amorphous InGaZnO$_4$ cooled from the melt at 3 K/ps, Ga atom (with a share of the trapped electrons; neighbours O at 1.86, 1.98 and 2.09 Å; nearest metal Zn at 2.53 Å; 1.61 Å from the defect) at an O vacancy (charge 0; the missing O was bonded to 2 Ga and 1 Zn; nearest metals Zn at 1.4 Å, Ga at 1.6 Å, Ga at 2.6 Å, Ga at 3.2 Å and Zn at 3.5 Å) by r²SCAN (remark: a learned potential made the glass) → defect-induced increase in the s-electron population of the atom's sphere 0.14